| Crystal | Symmetry | Functional | Result |
|---|---|---|---|
| ordered SrIn0.5Ga3.5 | #115 | r2SCAN meta-GGA | reflectance at 450 nm 64 %; reflectance at 550 nm 58 %; reflectance at 633 nm 58 %; reflectance at 650 nm 59 % |
| CrVSe4 | P2/m | r2SCAN+rVV10 | per-atom electron population of the occupied Cr(3d) states 4.8; chromium 3d band centre (filled states only, Fermi level at zero) -2.16 eV; per-atom electron population of the occupied V(3d) states 3.7; vanadium 3d band centre (filled states only, Fermi level at zero) -2.35 eV; per-atom electron population of the occupied Se(4p) states 4.4; selenium 4p band centre (filled states only, Fermi level at zero) -2.91 eV |